{"formula": "corundum (aluminium oxide)", "case": "substitutional F impurity at the O site paired with a substitutional N impurity at the O site, charge +1, spin 1/2, about C1 symmetry, nucleus: O with 4 Al at 1.85 to 2.03 Å, 2.72 Å from the atom with the most spin", "xc": "r2SCAN on HSE06 geometries", "electric quadrupole interaction constant eQV_zz/h of O-17 [MHz]": 2.23, "spin density integrated over the atom's Voronoi cell [electrons]": 0.042}
{"formula": "hexagonal La2O3", "sg": "P-3m1", "case": "Y on La's site next to a vacancy of O, charge +1, spin 1/2, on the O site with 6 La at a mean 2.73 Å, about Cs symmetry, nucleus: La with 6 O at 2.31 to 2.76 Å, 3.89 Å from the atom with the most spin, mean of 2 alike", "xc": "PBEsol on HSE06 geometries", "remark": "the isotropic part lacks core polarization", "¹³⁹La Fermi contact hyperfine coupling [MHz]": 135, "b(¹³⁹La) (A∥ = a_iso + 2b) [MHz]": 18.8}
{"formula": "gas-phase reaction [AlMeCl2]2 → 2 AlMeCl2", "xc": "PBE0-D3(BJ)", "reaction entropy at 298 K and 1 bar [J/(mol K)]": 193}
{"formula": "aqueous conversion of [CeF4(H2O)3]⁻ (distorted capped trigonal prismatic, doublet) to [CeF4(H2O)2]⁻ (octahedral, doublet)", "case": "reaction balanced with liquid water", "xc": "LC-ωPBE-D3(BJ)/SMD//B3LYP-D4 with no outer waters", "remark": "not checked against measurements", "standard free energy change ΔG° at 25 °C [kJ/mol]": -15.4}
{"formula": "a-In–Ga–Zn–O with cation ratio In:Ga:Zn = 1:2:1", "case": "O atom (bonded to 3 Ga and 1 Zn at 1.85 to 2.36 Å), no defects, quench #7", "xc": "LAK on r2SCAN geometries", "remark": "such values missed their lab check; a learned potential made the glass", "oxygen-17 quadrupolar coupling C_Q [MHz]": 2.57}
{"formula": "the reaction AlH(N(CH3)3)* → AlH* + N(CH3)3* on Al-terminated D023-ZrAl3(110)", "xc": "RPBE//rev-vdW-DF2", "remark": "this method puts whole depositions too far uphill", "surface reaction energy ΔE, each adsorbate in its own cell [eV]": -0.06}
{"formula": "polar orthorhombic (Pca21) Hf0.5Zr0.5O2 with Al on 12.5% of the cation sites and W on 6.25% of the cation sites", "case": "stress-free, one quasi-random Hf13Zr13Al4W2O64 cell, uniform polarization reversal with oxygen crossing the cation planes, through Pbcm", "xc": "r2SCAN+rVV10", "mean anion displacement relative to the cations [Å]": 0.833, "effective charge per anion over the polarization reversal path [e]": -2.04}
{"formula": "HfZrO4", "sg": "Pc", "case": "Ga on Hf's site next to N on O's site, polar orthorhombic phase, Hf and Zr in alternate (001) planes, charge +3, spin 1/2, on the O site with 1 Hf and 2 Zr at a mean 2.11 Å, about C1 symmetry, nucleus: Ga with 4 O at 1.84 to 1.97 Å and 1 N at 1.93 Å, part of the defect, 1.93 Å from the atom with the most spin", "xc": "DFT-HSE06", "remark": "the isotropic part lacks core polarization", "smallest-magnitude principal value of the ⁶⁹Ga hyperfine tensor [MHz]": 132, "⁶⁹Ga A-tensor eigenvalue of intermediate magnitude [MHz]": 133, "largest-magnitude principal value of the ⁶⁹Ga hyperfine tensor [MHz]": 176}